DFT results

TiZnLi2O4 (space group I-4, No. 82) by HSE06 hybrid DFT → computed band gap 5.91 eV
Nb7C8 (space group Fm-3m, No. 225) by r2SCAN meta-GGA → computed band gap 0.00 eV